{"formula": "cubic AlGa7P8", "sg": "F-43m", "case": "Be atom occupying a Ga lattice site (Be_Ga)", "xc": "the study of a defect (r2SCAN, against HSE06's band edges)", "defect formation energy for a midgap Fermi level, minimized over the allowed atomic chemical potentials [eV]": -0.10, "defect formation energy at mid-gap on the lowest-energy site under the most favorable growth conditions [eV]": -0.10}
{"formula": "tetragonal CdMgSi2P4", "sg": "I-4", "case": "B at an interstitial site (B_i)", "xc": "the study of a defect (r2SCAN, against HSE06's band edges)", "defect formation energy for a midgap Fermi level, minimized over the allowed atomic chemical potentials [eV]": 3.19, "ΔEf of the interstitial (EF at mid-gap, μ of the pure element) [eV]": 2.78}
{"formula": "ε-Bi2O3", "case": "P at an interstitial site (P_i)", "xc": "the study of a defect (r2SCAN, against HSE06's band edges)", "defect formation energy for a midgap Fermi level, minimized over the allowed atomic chemical potentials [eV]": 1.36, "ΔEf of the interstitial (EF at mid-gap, μ of the pure element) [eV]": -3.56}
{"formula": "tetragonal SnZn2SiAs4", "sg": "I-4", "case": "Ga atom occupying a Zn lattice site (Ga_Zn)", "xc": "the study of a defect (r2SCAN, against HSE06's band edges)", "defect formation energy for a midgap Fermi level, minimized over the allowed atomic chemical potentials [eV]": 0.23}
{"formula": "polar orthorhombic ZrO2", "case": "N at an interstitial site (N_i)", "xc": "the study of a defect (r2SCAN, against HSE06's band edges)", "defect formation energy for a midgap Fermi level, minimized over the allowed atomic chemical potentials [eV]": 5.38, "ΔEf of the interstitial (EF at mid-gap, μ of the pure element) [eV]": 4.35}
{"formula": "Mg2CdSeS2", "sg": "Cmc21", "case": "interstitial Br", "xc": "the study of a defect (r2SCAN+rVV10, against HSE06's band edges)", "defect formation energy for a midgap Fermi level, minimized over the allowed atomic chemical potentials [eV]": 2.07, "ΔEf of the interstitial (EF at mid-gap, μ of the pure element) [eV]": 0.99}
{"formula": "orthorhombic GaCuSeS", "sg": "I2_12_12_1", "case": "Co atom occupying a Ga lattice site (Co_Ga)", "xc": "the study of a defect (r2SCAN, against HSE06's band edges)", "defect formation energy for a midgap Fermi level, minimized over the allowed atomic chemical potentials [eV]": -0.12}
{"formula": "14H-SiC", "case": "He at an interstitial site (He_i)", "xc": "the study of a defect (r2SCAN, against HSE06's band edges)", "defect formation energy for a midgap Fermi level, minimized over the allowed atomic chemical potentials [eV]": 2.50, "ΔEf of the interstitial (EF at mid-gap, μ of the pure element) [eV]": 2.50}
{"formula": "monoclinic SiSe2", "sg": "P2_1/c", "case": "P atom occupying a Se lattice site (P_Se)", "xc": "the study of a defect (r2SCAN+rVV10, against HSE06's band edges)", "defect formation energy for a midgap Fermi level, minimized over the allowed atomic chemical potentials [eV]": 1.07}
{"formula": "cubic Pt3Zr3Sb4", "sg": "I-43d", "case": "H at an interstitial site (H_i)", "xc": "the study of a defect (r2SCAN+rVV10, against HSE06's band edges)", "defect formation energy for a midgap Fermi level, minimized over the allowed atomic chemical potentials [eV]": 1.45}
{"formula": "tetragonal Mg3BN3", "sg": "P4/mmm", "case": "Cu at an interstitial site (Cu_i)", "xc": "the study of a defect (r2SCAN, against HSE06's band edges)", "defect formation energy for a midgap Fermi level, minimized over the allowed atomic chemical potentials [eV]": 4.04, "ΔEf of the interstitial (EF at mid-gap, μ of the pure element) [eV]": 4.04}
{"formula": "La3Ga5O12", "sg": "Ia-3d", "case": "interstitial Al", "xc": "the study of a defect (r2SCAN, against HSE06's band edges, with one trapped carrier's self-interaction removed)", "defect formation energy for a midgap Fermi level, minimized over the allowed atomic chemical potentials [eV]": 1.05, "ΔEf of the interstitial (EF at mid-gap, μ of the pure element) [eV]": -2.37}
{"formula": "orthorhombic Cd4SeS3", "sg": "Pmn2_1", "case": "P atom occupying a S lattice site (P_S)", "xc": "the study of a defect (r2SCAN+rVV10, against HSE06's band edges, with one trapped carrier's self-interaction removed)", "defect formation energy for a midgap Fermi level, minimized over the allowed atomic chemical potentials [eV]": 1.12}
{"formula": "trigonal Hf2CN4", "sg": "P-3m1", "case": "Sc atom occupying a Hf lattice site (Sc_Hf)", "xc": "the study of a defect (r2SCAN, against HSE06's band edges, with one trapped carrier's self-interaction removed)", "defect formation energy for a midgap Fermi level, minimized over the allowed atomic chemical potentials [eV]": 0.74}
{"formula": "MgCdSn2As4", "sg": "I-4", "case": "Ge on Sn's site", "xc": "the study of a defect (r2SCAN+rVV10, against HSE06's band edges)", "defect formation energy for a midgap Fermi level, minimized over the allowed atomic chemical potentials [eV]": 0.13, "defect formation energy at mid-gap on the lowest-energy site under the most favorable growth conditions [eV]": 0.12}
{"formula": "tetragonal ZnBeGe2As4", "sg": "I-42m", "case": "Li at an interstitial site (Li_i)", "xc": "the study of a defect (r2SCAN, against HSE06's band edges)", "defect formation energy for a midgap Fermi level, minimized over the allowed atomic chemical potentials [eV]": 0.36, "ΔEf of the interstitial (EF at mid-gap, μ of the pure element) [eV]": -0.72}